| formula | symmetry | case | theory | remark | result |
|---|---|---|---|---|---|
| C20H14O2S2 | No. 15 | - | r²SCAN+rVV10 | - | absolute value of eQV_zz/h at the sulfur nucleus 28.1 MHz; highest S NQR frequency 14.6 MHz |
| blödite-type Na2Cd(SO4)2·4H2O | - | - | r²SCAN shifted to the HSE06 gap | - | refractive index at 589 nm for light polarized at 37° to a 1.53; refractive index for 589 nm light polarised parallel to the b-axis 1.54; refractive index (589 nm, 46° from c) 1.54 |
| LaMgAgIn | No. 216 | - | r2SCAN | - | 11 component of the elastic stiffness tensor in Voigt notation 76.6 GPa; 12 component of the elastic stiffness tensor in Voigt notation 47.2 GPa; 44 component of the elastic stiffness tensor in Voigt notation 25.3 GPa |
| CaTh(BO3)2 | No. 148 | - | r2SCAN | - | in-plane electron effective mass m*ab 3.1 m0; electron effective mass along [001] 2.1 m0 |
| Sm2O2(CN2) | P-3m1 | - | r2SCAN | - | 11 component of the elastic stiffness tensor in Voigt notation 184 GPa; 12 component of the elastic stiffness tensor in Voigt notation 89.6 GPa; 13 component of the elastic stiffness tensor in Voigt notation 86.2 GPa; 33 component of the elastic stiffness tensor in Voigt notation 221 GPa; 44 component of the elastic stiffness tensor in Voigt notation 7.8 GPa; 14 component of the elastic stiffness tensor in Voigt notation -2.8 GPa |
| La2ZnIn8 | P4/mmm | - | r2SCAN | metallic, and in good metals electrons carry most of the heat | B/G 2.41; longitudinal wave velocity 3.38 km s⁻¹; transverse sound velocity 1.75 km s⁻¹; average elastic wave velocity vm 1.96 km s⁻¹; Debye temperature 196 K; minimum lattice thermal conductivity κ_min 0.43 W/mK |
| Ti2AsSe2 | R-3m | - | r²SCAN+rVV10 | - | mean Bader atomic volume of titanium 9.9 Å^3; mean Bader atomic volume of arsenic 23.6 Å^3; mean Bader atomic volume of selenium 28.5 Å^3 |
| MnScBr6 | C2/m | - | r²SCAN+U+rVV10 | - | net spin moment 0.5 μB per atom |
| ZnHfF6 | No. 148 | - | HSE06 | - | calculated E_gap 8.7 eV |
| K7Au3O2 | I4/mmm | - | r²SCAN shifted to the HSE06 gap | - | n(E ⊥ c) at 589 nm 2.18; n (E ∥ c, λ = 589 nm) 2.33 |
| ZrSnTe4 | No. 36 | 119Sn Mössbauer spectrum | r²SCAN+rVV10 | - | δIS (Sn, rel. to CaSnO3 or SnO2) 2.49 mm/s; QS(Sn) 1.65 mm/s; tin electric field gradient (Vzz) -19.6 ×10²¹ V/m²; EFG asymmetry parameter η at the Sn site 0.32 |
| Th3AgC | No. 63 | - | r2SCAN | - | resistivity–mean free path product along the worst axis 22.6 ×10⁻¹⁶ Ω m² |